Computed values

At the GGA-PBEsol level, Pt2CoFe9 (space group P2/m, no. 10) shows a shortest distance from Fe to its first shell of neighbours of 2.423 Å and a longest distance from Fe to its first shell of neighbours of 3.176 Å.